First-principles data

[PET-OMat-S (machine-learned potential)] ZrTi₃N₄ (R3̄m, No. 166), +3% isotropic strain within the (0001) plane: E(ε) − E(0) = 24.15 meV/atom, avg. in-plane stress (+ = tension) = 12.44 GPa
[PET-OMAD-S (machine-learned potential)] LiAg7 (Fm-3m), +0.8% uniaxial strain along [110]: E(ε) − E(0) = 0.293 meV/atom, uniaxial stress (+ tensile, − compressive) = 0.734 GPa
[PBEsol] zincite (zinc oxide), +1% [112̄0] uniaxial strain, lateral dimensions fixed: E(ε) − E(0) = 0.636 meV/atom, uniaxial stress (+ tensile, − compressive) = 2.015 GPa
[SevenNet-0 (machine-learned potential)] La₂NiTi₃O₁₀ (I4̄m2, No. 119), -1.5% isotropic strain within the (110) plane: E(ε) − E(0) = 3.564 meV/atom, avg. in-plane stress (+ = tension) = -3.072 GPa
[PET-OMat-S (machine-learned potential)] WMoO₆ (Pmma, No. 51), shear strain of +2.4% between the [100] and [001] directions: E(ε) − E(0) = 1.445 meV/atom, τ_shear = 1.328 GPa
[PET-MAD-S 1.6+D3(BJ) (machine-learned potential)] WSTe, two-dimensional crystal, -1% in-plane biaxial strain: E(ε) − E(0) = 3.221 meV/atom, mean in-plane 2D stress (positive = tensile) = -1.664 N/m
[MACE-MPA-0 (machine-learned potential)] Co2PdNi (R-3m), -2% biaxial strain in the (0001) plane: E(ε) − E(0) = 12.97 meV/atom, avg. in-plane stress (+ = tension) = -8.859 GPa
[PBEsol] Ge₂BiSbTeSe₄ (Cm, No. 8), -3.6% biaxial strain in (100), no Poisson relaxation (remark: doubtful): E(ε) − E(0) = 31.73 meV/atom
[PBE] příbramite (copper antimony diselenide), +1.5% isotropic strain within the (001) plane: E(ε) − E(0) = 2.035 meV/atom, avg. in-plane stress (+ = tension) = 0.938 GPa, hole effective mass (harmonic mean over directions) = 1.358 m_0
[PET-OMat-S (machine-learned potential)] bct Sn (I4/mmm), +2.4% biaxial strain in the (110) plane: E(ε) − E(0) = 2.572 meV/atom, avg. in-plane stress (+ = tension) = 0.238 GPa
[MACE-MPA-0+D3(BJ) (machine-learned potential)] BiSb₃Se₄Te₂ (Pm, No. 6), -1.5% isotropic strain within the (001) plane: E(ε) − E(0) = 2.496 meV/atom, avg. in-plane stress (+ = tension) = -0.947 GPa
[PBEsol+D3(BJ)] cubic gallium phosphide, -3% isotropic strain within the (001) plane: E(ε) − E(0) = 17.08 meV/atom, avg. in-plane stress (+ = tension) = -4.633 GPa
[PET-OMat-S (machine-learned potential)] Cd₂Hg₃Se₂Te₃ (Imm2, No. 44), +3% isotropic strain within the (001) plane: E(ε) − E(0) = 6.429 meV/atom, avg. in-plane stress (+ = tension) = 0.977 GPa
[PET-OMat-S (machine-learned potential)] Co₂Ni₃Si₁₀ (C2/m, No. 12), +1% isotropic strain within the (001) plane: E(ε) − E(0) = 1.336 meV/atom, avg. in-plane stress (+ = tension) = 1.719 GPa
[PBEsol] TaNb₃N₄ (Pmm2, No. 25), +1.5% isotropic strain within the (001) plane: E(ε) − E(0) = 10.90 meV/atom, avg. in-plane stress (+ = tension) = 10.75 GPa
[MEAM (force field)] B2 CoFe (Pm3̄m, No. 221), -2% uniaxial strain parallel to [110]: E(ε) − E(0) = 2.842 meV/atom, uniaxial stress (+ tensile, − compressive) = -3.731 GPa